{"formula": "LiScNiSi", "sg": "F-43m", "xc": "B3LYP", "frequency of the lowest Γ-point optical mode (negative values denote imaginary frequencies) [cm-1]": 194.9}
{"formula": "NiTe2O6F2", "sg": "P-3", "xc": "hybrid DFT (HSE06)", "magnetic moment [μB/atom]": 0.18}
{"formula": "C10F22", "sg": "P-1", "xc": "HSE06+D3(BJ)", "calculated band gap E_g [eV]": 7.66}
{"formula": "KInTe", "sg": "Cmcm", "xc": "PET-MAD-S 1.6 (machine-learned potential)", "frequency of the lowest Γ-point optical mode (negative values denote imaginary frequencies) [cm-1]": 44.35}
{"formula": "TiNb3C3", "sg": "R3m", "xc": "DFT (r2SCAN)", "average volume per atom [Å3/atom]": 12.3}
{"formula": "Ni4Au2Ag3", "sg": "C2/m", "xc": "DFT (r2SCAN)", "⟨d⟩ from the Ni site to its 12 NNs [angstrom]": 2.720}
{"formula": "RuB", "sg": "Immm", "xc": "SG4", "mean density of states in a window of roughly ±0.2 eV centred on E_F [states/eV per atom]": 0.293, "Fermi-surface average of v_F [10⁵ m/s]": 6.400}
{"formula": "TiBi2AlO6", "sg": "R3", "xc": "DFT (r2SCAN)", "B_0 [GPa]": 115}
{"formula": "RaMnTeO6", "sg": "P312", "case": "pressurized to 4 GPa", "xc": "AK13", "harmonic average of the effective mass of holes over crystal directions [m0]": 2.776, "maximum spin magnetic moment on a single atom [Bohr magnetons]": 2.914}
{"formula": "MnFe3Co2Pd2", "sg": "Amm2", "case": "at 15 GPa", "xc": "SOGGA11", "remark": "doubtful", "magnetic moment [μB/atom]": 0.99}
{"formula": "ZrO2", "sg": "P3121", "experimental value": "ZrO2 (α, monoclinic, P21/c): formation enthalpy -263.04 kcal/mol (single crystal, 298.15 K)", "xc": "DFT-PBEsol", "E_form [eV per atom]": -3.17}
{"formula": "C34H16", "sg": "P21/c", "case": "biaxially strained by -0.75% in the (001) plane", "xc": "SCC-DFTB+LJ (tight binding)", "calculated band gap E_g [eV]": 1.82}
{"formula": "Li4Sr4Bi3Sb", "sg": "I4mm", "case": "uniaxially strained by +1.5% along [100], zero transverse strain", "xc": "GLLB-SC", "remark": "doubtful", "electron band mass [m0]": 0.52}
{"formula": "Zr4Co3NiSi4", "sg": "I-42m", "xc": "SevenNet-0 (machine-learned potential)", "average volume per atom [Å3/atom]": 16.5}
{"formula": "Sc5Co4In", "sg": "P4/mmm", "xc": "DFT-PBEsol", "VRH shear modulus G [GPa]": 46.86, "isotropic Young's modulus in the Voigt–Reuss–Hill (VRH) scheme [GPa]": 122.9, "elastic stiffness c11 [GPa]": 182.9, "elastic stiffness c12 [GPa]": 50.82, "elastic stiffness c13 [GPa]": 93.76, "elastic stiffness c33 [GPa]": 135.6}
{"formula": "La3Cr2N6", "sg": "I4/mmm", "case": "nonmagnetic calculation", "xc": "MS-PBEl", "mean density of states in a window of roughly ±0.4 eV centred on E_F [states/eV per atom]": 0.658}